{"compound": "Sc₂CoGe₂", "space_group": "C2/m, monoclinic", "method": "r2SCAN", "normalized volume derivative of the magnetic moment, (V/M)(dM/dV)": 2.37, "hydrostatic bulk modulus [GPa]": 111}